Simulation summary

Formula	Symmetry	System	Functional	Remark	Result
Mg-Ti co-doped wurtzite Al0.75Sc0.25N with 8.33% Mg and 8.33% Ti on the cation sites	-	zero external stress, single Al28Sc12Ti4Mg4N48 SQS cell, concerted ferroelectric switching via layered hexagonal geometry	r2SCAN+rVV10	this method missed its lab check; real films switch at far lower fields	intrinsic coercive field for forward switching, from the steepest slope of the energy path 9.5 MV/cm; intrinsic coercive field for backward switching, from the steepest slope of the energy path 8.1 MV/cm
amorphous InGaO_x (In/Ga = 1/1)	-	O atom (bonded to 1 In and 2 Ga; 2.82 Å from the defect) at interstitial H (charge +1; as a hydroxyl; nearest metals Ga at 2.3 Å, Ga at 2.4 Å, Ga at 2.7 Å, Ga at 2.8 Å and In at 2.9 Å)	DFT-r2SCAN	not checked against measurements; a learned potential made the glass; without the cell's charged background, about 0.2 eV higher per unit of positive charge; with the core hole its sign may differ	O 1s BE shift (initial state only) vs. mean O BE of the defect-free film 0.67 eV; O 1s BE shift (initial state only, same atom, defective minus pristine) 0.23 eV
WC	P-6m2	freestanding NW (wire axis ∥ [2-1-10], D = 1.86 nm), modeled as a periodic W38C38 cell of 76 atoms	PBEsol on rescaled r2SCAN geometries	-	maximum atomic magnetic moment 0.31 μB; lowest signed atom-resolved magnetic moment (positive along the largest moment) -0.16 μB; sum of local magnetic moments per 76-atom cell 0.11 μB
the reaction CH3CH(CH3)NCCH2* → CH3C(CH3)NCCH2* + H* on Ni/Si-terminated NiSi(010) (axes b < a < c)	-	-	harmonic transition-state theory on RPBE//rev-vdW-DF2	-	log10 of the forward rate coefficient in s⁻¹ at 200 °C 2.3; log10 of the forward rate coefficient in s⁻¹ at 300 °C 4.1; log10 of the forward rate coefficient in s⁻¹ at 400 °C 5.3; log10 of the reverse rate constant in s⁻¹ at 300 °C, per site at unit coverages 5.9; common logarithm of the reaction probability per molecule striking the surface from the gas at 300 °C -2.9
oxygen vacancy near the interface of (0001)-oriented GaN with Al2SiO5	-	d = 3.0 Å into a-Al2SiO5 from interface 1 (GaN Ga face (0001) / Al2SiO5), site bonded to 1×Al + 1×Si	DFT-r2SCAN	one site in one model; a metastable level in HSE06; the same calculation in HSE06 missed its lab check	defect transition level (+1/0) above E_V of GaN 1.03 eV
the reaction HCOOH* → CHOH* + O* on Rh(111) precovered with 1.3 acac per nm²	-	1.57 nm² cell, acac: acetylacetonate	harmonic transition-state theory on rev-vdW-DF2	this method missed its lab check on clean surfaces' barriers; the barrier may be too high, as the path starts above the reactants' lowest state	log10 of the forward rate coefficient in s⁻¹ at 200 °C 1.2; log10 of the forward rate coefficient in s⁻¹ at 300 °C 3.1; log10 of the forward rate coefficient in s⁻¹ at 400 °C 4.4; log10 of the reverse rate constant in s⁻¹ at 300 °C, per site at unit coverages 3.5
cubic diamond (C)	-	Be–vacancy pair, net charge +1, electron spin 1/2, roughly Cs local symmetry	DD-PBE0 on HSE06 geometries	may not be the lowest state of this charge	net spin magnetization summed over all Be sites 0.13 electrons; net spin magnetization summed over all C sites 0.87 electrons
α-Al2O3	-	complex formed by a substitutional Si impurity at the Al site and H at an interstitial site, μ_tot(q = 0) = 0 μB, μ_tot(q = -1) = 1 μB	HSE06 + one-dimensional multiphonon theory	such values missed their lab check badly, and real capture can be far faster	direct multiphonon electron capture cross-section at 300 K, charge state 0 6.7e-14 cm²; direct multiphonon electron capture cross-section at 150 K, charge state 0 1e-13 cm²; direct multiphonon electron capture cross-section at 450 K, charge state 0 5e-14 cm²; C_n (300 K, direct multiphonon capture, defect charge q = 0 before capture) 1.3e-06 cm³/s; apparent activation energy for thermally activated electron capture, from σ_n(T) near 300 K, capture at charge 0 -0.02 eV
parallel-aligned GaSe homobilayer with AbbA-BccB stacking order	-	P_⊥ = 2 GPa, sites bottom → top, anions uppercase	optB86b-vdW	not checked against measurements	valence band edge E_v relative to the vacuum above the top surface -5.514 eV; CB edge position vs. top vacuum level -4.202 eV
α-quartz SiO2	P3221	complex formed by a substitutional Zr impurity at the Si site and a substitutional Zr impurity at the Si site, charge -1, spin 1/2, about C1 symmetry, nucleus: Zr with 4 O at 1.93 to 1.97 Å, part of the defect, 3.06 Å from the atom with the most spin	DFT-HSE06	hardly checked against measurements for such a metal; a lower, rearranged state exists; much of the isotropic part may be the PAW potential's error; the isotropic part is numerically unsure by about 3 MHz; the orbital term is left out, and may be large; the isotropic part lacks core polarization	isotropic hyperfine parameter a for zirconium-91 -85.8 MHz
stibnite Sb2S3	Pnma	interstitial K	DFT-HSE06	this charge state isn't settled	shortest K–S bond length, q = -1 2.85 Å
Ge(100)-(2×1), with one SH and one H on each dimer, and every SH on the same side of the row	-	band of the S-H stretch of weakly hydrogen-bonded SH bonded to Ge (3 modes per cell), 1.3 nm² cell	r2SCAN+rVV10	-	lowest harmonic normal-mode frequency within the band 2572 cm⁻¹; upper end of the band's harmonic frequency range 2621 cm⁻¹
Al2O3/In0.5Ga0.5As(001) with the substrate ending in a cation plane	-	O atom (bonded to 1 Si at 1.70 Å, 1 Al at 1.88 Å and 1 In at 2.36 Å; bonded to the added Si; 0.4 Å into the amorphous Al2O3 from the interface) at a Ga dangling bond (backed by two As and one O) with Si in place of the Ga (charge 0; 0.2 Å into the In0.5Ga0.5As from the interface) in a stack	PBEsol ΔSCF on HSE06 geometries	atoms' shifts narrowly missed their lab check; one small model of the interface; the alloy is an ordered stand-in	O 1s core-electron binding energy shift (ΔCEBE), zeroed at the interior average of the amorphous Al2O3 film without the defect -0.21 eV; oxygen 1s chemical shift excluding final-state screening, referred to the average photoemission line inside the amorphous Al2O3 film without the defect 1.22 eV; O 1s binding energy shift arising from final-state effects, relative to the average line inside the amorphous Al2O3 in the absence of the defect -1.43 eV
non-crystalline In–Ga–Zn oxide with [In]:[Ga]:[Zn] = 1:1:2	-	In atom (bonded to 6 O; 2.82 Å from the defect) at interstitial H (charge +1; as a hydroxyl; nearest metals In at 2.7 Å, In at 2.8 Å, Zn at 2.9 Å, Zn at 2.9 Å and Ga at 3.1 Å)	DFT-r2SCAN	not checked against measurements; a learned potential made the glass; without the cell's charged background, about 0.2 eV higher per unit of positive charge; with the core hole its sign may differ	In 1s BE shift (initial state only) vs. mean In BE of the defect-free film 0.08 eV; In 1s BE shift (initial state only, same atom, defective minus pristine) -0.01 eV
reaction Co(Me-amd)2* → Co(CH3NC(CH3)NCH2)(Me-amd)* + H* on Co/Si-terminated CoSi(100) precovered with 3.8 I per nm²	-	1.56 nm² cell, Me-amd: N,N'-dimethylacetamidinate	harmonic transition-state theory on optB88-vdW//rev-vdW-DF2	the same calculation in rev-vdW-DF2 missed its lab check on clean surfaces' barriers; the barrier may be far too high, as the path may not begin at the reactant's lowest pose; the search may have missed a lower arrangement of the layer; may be too fast, as any rise to the separated fragments isn't counted	log10 of the forward rate coefficient in s⁻¹ at 200 °C -8.3; log10 of the forward rate coefficient in s⁻¹ at 300 °C -4.4; log10 of the forward rate coefficient in s⁻¹ at 400 °C -1.7
amorphous GaZnO_x (Ga/Zn = 1/2)	-	O atom (bonded to 1 Ga and 3 Zn; 3.20 Å from the defect) at an O vacancy (charge 0; the missing O was bonded to 1 Ga and 3 Zn; nearest metals Zn at 1.4 Å, Ga at 1.7 Å, Zn at 1.9 Å, Zn at 2.4 Å and Zn at 3.4 Å)	DFT-r2SCAN	such values missed their lab check; a learned potential made the glass	¹⁷O QCC (C_Q) -3.64 MHz; electric-field-gradient (EFG) asymmetry η 0.55